CsK<sub>2</sub>I<sub>3</sub> in Immm / r2SCAN+rVV10 / hole effective mass along a: 2.2 m₀ / effective hole mass parallel to b: 2.8 m₀ / effective mass of holes in the c direction: 3.0 m₀